Relaxed structures from a DFT study of the reaction AsH2C(CH3)3(g) → AsHC(CH3)3* + H* (dissociative adsorption; AsHC(CH3)3 goes to the In atom and H to the As atom) at two bonded surface atoms (bare In and bare As) on clean InAs(110)

They can include metastable forms and reference structures, such as a clean host or a free molecule. Learned potentials proposed many of the starting structures, and made any amorphous part.

A slab (As31C4H23In30), relaxed in r2SCAN+rVV10 with the first 24 atoms held:
88
Lattice="12.9031 0 0 0 12.1652 0 0 0 27.5" pbc="T T F"
H 0 1.01 6
H 4.301 1.01 6
H 8.602 1.01 6
H 0 7.093 6
H 4.301 7.093 6
H 8.602 7.093 6
H 2.151 3.679 6.18
H 6.452 3.679 6.18
H 10.753 3.679 6.18
H 2.151 9.761 6.18
H 6.452 9.761 6.18
H 10.753 9.761 6.18
In 0 0 7.429
In 4.301 0 7.429
In 8.602 0 7.429
As 2.151 4.562 7.429
As 6.452 4.562 7.429
As 10.753 4.562 7.429
In 0 6.083 7.429
In 4.301 6.083 7.429
In 8.602 6.083 7.429
As 2.151 10.645 7.429
As 6.452 10.645 7.429
As 10.753 10.645 7.429
In 2.15 2.954 9.541
In 6.453 2.952 9.538
In 10.754 2.954 9.539
In 2.156 9.03 9.534
In 6.446 9.031 9.536
In 10.754 9.031 9.536
As 0 1.428 9.604
As 4.301 1.43 9.603
As 8.604 1.429 9.602
As 0.002 7.511 9.605
As 4.301 7.504 9.607
As 8.601 7.512 9.605
As 2.149 4.435 11.733
As 6.454 4.436 11.725
As 10.755 4.44 11.728
In 0.003 5.973 11.72
In 4.301 5.963 11.724
In 8.602 5.971 11.718
As 2.151 10.513 11.725
As 6.452 10.515 11.728
As 10.756 10.509 11.73
In 0.001 12.047 11.713
In 4.3 12.049 11.71
In 8.607 12.044 11.707
As 0.011 1.438 13.849
As 4.297 1.444 13.846
As 8.598 1.445 13.835
In 10.757 2.956 13.948
As 0.007 7.512 13.874
As 4.304 7.489 13.862
As 8.597 7.513 13.872
In 2.17 9.032 13.945
In 6.435 9.035 13.95
In 2.157 2.986 13.976
In 6.442 2.977 13.957
In 10.753 9.034 13.957
In 4.297 11.643 15.539
In 8.625 11.648 15.529
In 12.893 11.631 15.539
In 0.013 5.53 15.568
In 8.605 5.522 15.553
In 4.306 5.682 15.764
As 2.158 4.248 16.29
As 6.455 4.236 16.265
As 10.758 4.243 16.273
As 2.147 10.349 16.26
As 10.751 10.338 16.276
As 6.465 10.374 16.253
H 4.433 8.867 17.78
As 4.27 7.388 18.009
H 7.14 6.443 18.26
H 7.122 8.197 18.534
H 2.952 7.436 18.742
C 6.937 7.224 18.997
H 5.415 4.943 19.325
C 5.515 7.11 19.539
H 7.647 7.098 19.82
C 5.25 5.711 20.085
H 5.433 9.18 20.204
H 4.232 5.61 20.467
C 5.251 8.177 20.594
H 5.938 5.511 20.913
H 4.228 8.132 20.972
H 5.929 8.019 21.44

A slab (As31C4H23In30), relaxed in r2SCAN+rVV10 with the first 24 atoms held:
88
Lattice="12.9031 0 0 0 12.1652 0 0 0 27.5" pbc="T T F"
H 0 1.01 6
H 4.301 1.01 6
H 8.602 1.01 6
H 0 7.093 6
H 4.301 7.093 6
H 8.602 7.093 6
H 2.151 3.679 6.18
H 6.452 3.679 6.18
H 10.753 3.679 6.18
H 2.151 9.761 6.18
H 6.452 9.761 6.18
H 10.753 9.761 6.18
In 0 0 7.429
In 4.301 0 7.429
In 8.602 0 7.429
As 2.151 4.562 7.429
As 6.452 4.562 7.429
As 10.753 4.562 7.429
In 0 6.083 7.429
In 4.301 6.083 7.429
In 8.602 6.083 7.429
As 2.151 10.645 7.429
As 6.452 10.645 7.429
As 10.753 10.645 7.429
In 2.15 2.952 9.536
In 6.452 2.954 9.541
In 10.755 2.954 9.539
In 2.156 9.032 9.536
In 6.448 9.028 9.531
In 10.751 9.031 9.535
As 0 1.427 9.605
As 4.302 1.43 9.603
As 8.604 1.431 9.602
As 0.002 7.513 9.604
As 4.301 7.502 9.61
As 8.601 7.508 9.606
As 2.15 4.437 11.723
As 6.454 4.434 11.734
As 10.758 4.436 11.73
In 0.003 5.974 11.717
In 4.303 5.965 11.731
In 8.605 5.966 11.72
As 2.152 10.515 11.728
As 6.452 10.517 11.717
As 10.75 10.509 11.729
In 8.603 12.049 11.708
In 12.899 12.043 11.711
In 4.302 12.051 11.711
As 4.302 1.446 13.848
As 8.597 1.446 13.841
As 0.006 1.425 13.852
In 2.15 2.971 13.948
As 0.008 7.512 13.872
As 4.304 7.504 13.867
As 8.601 7.51 13.87
In 6.446 9.038 13.936
In 6.446 2.984 13.977
In 10.758 2.954 13.953
In 2.165 9.038 13.952
In 10.755 9.033 13.956
In 0.007 11.621 15.55
In 4.304 11.639 15.536
In 8.63 11.64 15.527
In 0.002 5.524 15.559
In 8.593 5.532 15.568
In 4.291 5.671 15.73
As 6.47 10.363 16.236
As 2.143 4.229 16.261
As 10.748 4.245 16.275
As 6.444 4.256 16.289
As 2.165 10.337 16.276
As 10.759 10.334 16.276
As 3.954 6.784 18.326
H 6.698 8.045 18.325
H 4.744 9.686 18.483
H 2.541 7.184 18.678
H 3.928 5.47 19.068
C 6.464 7.678 19.327
H 6.763 6.629 19.397
C 4.564 9.322 19.496
C 4.986 7.868 19.658
H 3.508 9.465 19.732
H 7.071 8.246 20.039
H 5.152 9.945 20.178
C 4.669 7.365 21.06
H 4.978 6.328 21.2
H 3.604 7.442 21.288
H 5.211 7.979 21.789

A slab (As31C4H23In30), relaxed in r2SCAN+rVV10 with the first 24 atoms held:
88
Lattice="12.9031 0 0 0 12.1652 0 0 0 27.5" pbc="T T F"
H 0 1.01 6
H 4.301 1.01 6
H 8.602 1.01 6
H 0 7.093 6
H 4.301 7.093 6
H 8.602 7.093 6
H 2.151 3.679 6.18
H 6.452 3.679 6.18
H 10.753 3.679 6.18
H 2.151 9.761 6.18
H 6.452 9.761 6.18
H 10.753 9.761 6.18
In 0 0 7.429
In 4.301 0 7.429
In 8.602 0 7.429
As 2.151 4.562 7.429
As 6.452 4.562 7.429
As 10.753 4.562 7.429
In 0 6.083 7.429
In 4.301 6.083 7.429
In 8.602 6.083 7.429
As 2.151 10.645 7.429
As 6.452 10.645 7.429
As 10.753 10.645 7.429
In 2.149 2.954 9.54
In 6.453 2.952 9.538
In 10.753 2.954 9.538
In 2.155 9.031 9.535
In 6.447 9.031 9.536
In 10.753 9.031 9.535
As -0.001 1.428 9.604
As 4.3 1.431 9.603
As 8.603 1.428 9.603
As 0.001 7.511 9.606
As 4.301 7.504 9.607
As 8.601 7.511 9.605
As 2.148 4.433 11.733
As 6.452 4.434 11.728
As 10.753 4.439 11.727
In 0.002 5.972 11.721
In 4.3 5.962 11.721
In 8.599 5.97 11.717
As 2.151 10.514 11.726
As 6.451 10.516 11.727
As 10.754 10.51 11.729
In 0 12.046 11.711
In 8.604 12.045 11.71
In 4.3 12.051 11.711
As 0.009 1.438 13.847
As 8.594 1.445 13.84
As 4.297 1.442 13.851
In 10.755 2.955 13.946
As 0.005 7.511 13.874
As 4.301 7.49 13.858
As 8.596 7.514 13.868
In 2.167 9.032 13.945
In 6.433 9.034 13.947
In 2.156 2.983 13.975
In 6.44 2.979 13.966
In 10.753 9.035 13.955
In 8.606 5.525 15.55
In 4.291 11.637 15.544
In 8.618 11.645 15.533
In 12.887 11.633 15.537
In 0.012 5.527 15.568
In 4.302 5.686 15.762
As 2.157 4.246 16.288
As 6.455 4.247 16.274
As 10.756 4.241 16.271
As 2.138 10.347 16.261
As 10.748 10.336 16.275
As 6.459 10.369 16.254
H 4.412 8.873 17.796
As 4.235 7.393 18.005
H 7.11 6.54 18.261
H 2.901 7.443 18.708
H 7.049 8.27 18.654
C 6.878 7.265 19.045
H 5.414 4.93 19.259
C 5.45 7.09 19.554
H 7.577 7.097 19.87
C 5.213 5.665 20.042
H 5.287 9.132 20.285
H 4.19 5.523 20.395
C 5.137 8.111 20.64
H 5.888 5.453 20.877
H 4.111 8.018 21.001
H 5.808 7.949 21.491
